r2SCAN meta-GGA gives CaLa2Sn5 [Cmcm] a worst-axis ρ_0λ of 38.4 ×10⁻¹⁶ Ω m².

r2SCAN meta-GGA gives YCrIn5 [P4/mmm] a worst-axis ρ_0λ of 16.8 ×10⁻¹⁶ Ω m² and a transport spin polarization of -13 %.

r2SCAN meta-GGA gives Ca3MnTa3N8 [R-3m] a worst-axis ρ_0λ of 64.0 ×10⁻¹⁶ Ω m².

r2SCAN meta-GGA predicts that La4GeCBi [Cmcm] has a worst-axis ρ_0λ of 79.9 ×10⁻¹⁶ Ω m² and a transport spin polarization of 9 %.

r2SCAN meta-GGA predicts that Ba2Rh5Sb4 [Fmmm] has a worst-axis ρ_0λ of 42.3 ×10⁻¹⁶ Ω m².

r2SCAN meta-GGA predicts that ScHfSe3 [C2/m] has a worst-axis ρ_0λ of 39.9 ×10⁻¹⁶ Ω m².

r2SCAN meta-GGA gives YAu8 [I4/mmm] a worst-axis ρ_0λ of 16.9 ×10⁻¹⁶ Ω m².

r2SCAN meta-GGA predicts that Pt2AgAu4 [P1] has a worst-axis ρ_0λ of 20.4 ×10⁻¹⁶ Ω m².

r2SCAN meta-GGA gives SrIrAgGe [P4/nmm] a worst-axis ρ_0λ of 27.1 ×10⁻¹⁶ Ω m².

r2SCAN meta-GGA gives W4Cr3 [I4/mmm] a worst-axis ρ_0λ of 30.5 ×10⁻¹⁶ Ω m².

r2SCAN meta-GGA predicts that La4Ni3Al16 [P4/mmm] has a worst-axis ρ_0λ of 66.3 ×10⁻¹⁶ Ω m².

r2SCAN+rVV10 gives La8Sn3Sb3 [C2] a worst-axis ρ_0λ of 37.5 ×10⁻¹⁶ Ω m² and a transport spin polarization of 43 %.

r2SCAN meta-GGA predicts that TaW7 [P4/mmm] has a worst-axis ρ_0λ of 12.8 ×10⁻¹⁶ Ω m².

r2SCAN meta-GGA predicts that BaCuIn2 [Cmcm] has a worst-axis ρ_0λ of 24.8 ×10⁻¹⁶ Ω m².

r2SCAN meta-GGA predicts that TaPd2Pt4 [C2/m] has a worst-axis ρ_0λ of 20.2 ×10⁻¹⁶ Ω m².

r2SCAN meta-GGA gives CaNiSi3 [I4mm] a worst-axis ρ_0λ of 20.0 ×10⁻¹⁶ Ω m².